Calculated properties

According to r2SCAN+rVV10, TiO2 (rutile) ((100) film at +2% biaxial strain, space group Pnn2) (remark: not checked against measurements) has a mean distance between titanium and its coordinating neighbours of 1.962 Å, a minimum Ti bond distance d_min of 1.908 Å, an effective coordination number of Ti of 5.9, a greatest distance of any Ti atom from its ideal site of 0.08 Å and a greatest distance of any O atom from its ideal site of 0.05 Å.
At the r2SCAN+rVV10 level, tantalum- and nitrogen-doped TiO2 anatase (2 Ta in place of titanium and 2 N in place of oxygen in 8 formula units) (most stable of the configurations tested, unstressed, P2221 space group) (remark: not checked against measurements) shows a mean distance between titanium and its coordinating neighbours of 1.956 Å, an effective coordination number of Ti of 5.9, a mean distance between tantalum and its coordinating neighbours of 1.996 Å and an effective coordination number of Ta of 5.9.
At the r2SCAN+rVV10 level, TiO2 (anatase, 8 f.u.) with Sc on 1 of the Ti sites and 1 H in interstitial positions (lowest-energy arrangement identified, zero stress, space group Cm (No. 8)) (remark: not checked against measurements) shows a mean distance between titanium and its coordinating neighbours of 1.942 Å, a minimum Ti bond distance d_min of 1.876 Å, an effective coordination number of Ti of 5.8, a greatest distance of any Ti atom from its ideal site of 0.13 Å, a mean distance between scandium and its coordinating neighbours of 2.073 Å and a minimum Sc bond distance d_min of 2.007 Å.
According to r2SCAN+rVV10, α-PbO2-type TiO2 co-doped with 1 Al on Ti sites and 1 Cl on O sites in 8 formula units (most stable of the configurations tested, unstressed, P1 space group) (remark: not checked against measurements; the α-PbO2-type cell's phonons weren't tested) has a mean distance between titanium and its coordinating neighbours of 1.926 Å, an effective coordination number of Ti of 5, a mean distance between aluminum and its coordinating neighbours of 1.889 Å and an effective coordination number of Al of 5.3.
According to r2SCAN+rVV10, a (101) superlattice of rutile TiO2 and SnO2 (1 and 1 cation planes in turn, stress-free, space group Pc) (remark: not checked against measurements) has a mean distance between titanium and its coordinating neighbours of 1.958 Å, a minimum Ti bond distance d_min of 1.887 Å, an effective coordination number of Ti of 5.7, a greatest distance of any Ti atom from its ideal site of 0.12 Å, a mean distance between tin and its coordinating neighbours of 2.054 Å and a minimum Sn bond distance d_min of 2.027 Å.
At the r2SCAN+rVV10 level, rutile TiO2 with 2 La_Ti and 1 V_O per 8-f.u. cell ((110) film, biaxial strain ε = -2%, minimum-energy configuration among those sampled, P1) (remark: not checked against measurements; the rutile cell is probably only metastable; the rutile cell is partly reconstructed; for one orientation of the dopants) shows a mean distance between titanium and its coordinating neighbours of 1.889 Å, a minimum Ti bond distance d_min of 1.721 Å, an effective coordination number of Ti of 4.8, a greatest distance of any Ti atom from its ideal site of 0.84 Å, a mean distance between lanthanum and its coordinating neighbours of 2.390 Å and a minimum La bond distance d_min of 2.299 Å.
At the r2SCAN+rVV10 level, a rutile TiO2 supercell (8 formula units) with 1 Hf substituting for Ti (fully optimized at 0 GPa, C2/m space group) (remark: not checked against measurements) shows a mean distance between titanium and its coordinating neighbours of 1.954 Å, a minimum Ti bond distance d_min of 1.880 Å, an effective coordination number of Ti of 5.8, a greatest distance of any Ti atom from its ideal site of 0.14 Å, a mean distance between hafnium and its coordinating neighbours of 2.057 Å and a minimum Hf bond distance d_min of 2.049 Å.
According to r2SCAN+rVV10, rutile TiO2 with 1 Ba for Ti and 1 O vacancy in 16 formula units (lowest arrangement found, stress-free, space group P1) (remark: not checked against measurements; the rutile cell is partly reconstructed; the rutile cell can't hold a distortion that may lower it) has a mean distance between titanium and its coordinating neighbours of 1.927 Å, a minimum Ti bond distance d_min of 1.735 Å, an effective coordination number of Ti of 5.2, a greatest distance of any Ti atom from its ideal site of 1.93 Å, a mean distance between barium and its coordinating neighbours of 2.776 Å and a minimum Ba bond distance d_min of 2.505 Å.